{"formula": "monoclinic Ga2O3", "case": "Cr replacing Ga, octahedral Ga site, charge +1, 2 unpaired electrons", "xc": "PBEsol (partly with r2SCAN force constants) + T-matrix", "remark": "not checked against measurements; the defect's scattering is probably a little low; a charged defect's resonance can depend on the cell's size; leaves out scattering by the defect's spin or reorientation; the change in the bonds probably reaches beyond the atoms calculated; sensitive to a small gap between the defect's levels", "lowest resonant phonon-scattering frequency (sharp or broad, from the scattering phase shifts) [THz]": 3.3}
{"formula": "monoclinic HfO2", "sg": "P2_1/c, No. 14", "case": "interstitial As atom, charge +3", "xc": "HSE06 (partly with r2SCAN force constants) + T-matrix", "remark": "not checked against measurements; the defect's scattering is probably a little low; a charged defect's resonance can depend on the cell's size; the host's anharmonic force constants fit less well than usual", "lowest resonant phonon-scattering frequency (sharp or broad, from the scattering phase shifts) [THz]": 3.1}
{"formula": "zinc-blende InAs", "sg": "F-43m", "case": "V on In's site, neutral, 2 unpaired electrons", "xc": "HSE06 (partly with r2SCAN force constants) + T-matrix", "remark": "not checked against measurements; leaves out scattering by the defect's spin or reorientation", "lowest resonant phonon-scattering frequency (sharp or broad, from the scattering phase shifts) [THz]": 2.5}
{"formula": "ZnInGaO4", "sg": "R3m", "case": "Mg on Zn's site, ordered model, neutral", "xc": "r2SCAN + T-matrix", "remark": "not checked against measurements; the real, disordered material conducts heat much less well", "lowest resonant phonon-scattering frequency (sharp or broad, from the scattering phase shifts) [THz]": 4.8}
{"formula": "4H-SiC", "case": "Ge replacing Si, 4H polytype, hexagonal (h) Si site, neutral", "xc": "r2SCAN + T-matrix", "remark": "not checked against measurements", "lowest resonant phonon-scattering frequency (sharp or broad, from the scattering phase shifts) [THz]": 6.8}
{"formula": "wurtzite BeO", "sg": "P63mc", "case": "F on O's site, charge +1", "xc": "HSE06 (partly with r2SCAN force constants) + T-matrix", "remark": "not checked against measurements; the defect's scattering is probably a little low; a charged defect's resonance can depend on the cell's size", "lowest resonant phonon-scattering frequency (sharp or broad, from the scattering phase shifts) [THz]": 6.8}
{"formula": "zinc-blende GeSi", "case": "interstitial F atom, ordered model, charge +1", "xc": "r2SCAN + T-matrix", "remark": "not checked against measurements; the real, disordered material conducts heat much less well; rough, as an atom is too loosely held to be harmonic; its structure depends on the supercell's size", "lowest resonant phonon-scattering frequency (sharp or broad, from the scattering phase shifts) [THz]": 0.55}
{"formula": "cubic GaAs", "case": "C replacing Ga, charge +1", "xc": "r2SCAN + T-matrix", "remark": "not checked against measurements; the defect's scattering is probably a little low; a charged defect's resonance can depend on the cell's size", "lowest resonant phonon-scattering frequency (sharp or broad, from the scattering phase shifts) [THz]": 3.6}